- alpha-Al2O3, pair made of Al-site Ge and a native O interstitial, minimum-energy configuration at every charge state: DD-r²SCAN (remark: not checked against measurements) lowest principal value of the elastic dipole tensor for q = -3, EF = E_VBM (positive = expansive) 19.6 eV, P2 (principal elastic dipole components ordered P1 ≤ P2 ≤ P3, positive = expansive), q = -3, EF = E_VBM 52.0 eV, largest elastic dipole eigenvalue at charge -3, Fermi energy at the valence-band maximum (positive if the lattice expands) 57.5 eV
- m-HfO2, pair made of Hf-site Ba and interstitial Cu, minimum-energy configuration at every charge state: DFT (r2SCAN) (remark: not checked against measurements) lowest principal value of the elastic dipole tensor for q = -1, EF = E_VBM (positive = expansive) 19.6 eV, P2 (principal elastic dipole components ordered P1 ≤ P2 ≤ P3, positive = expansive), q = -1, EF = E_VBM 31.7 eV, largest elastic dipole eigenvalue at charge -1, Fermi energy at the valence-band maximum (positive if the lattice expands) 43.0 eV